When CdHgOTe (#81) (-1.5% biaxial strain in the (001) plane) is calculated with r2SCAN, the strain normal to the (001) plane is 2.339 %.

When SmAsO4 (I41/a) (-0.8% biaxial strain in the (001) plane) is calculated with PBEsol, the strain normal to the (001) plane is 0.747 %.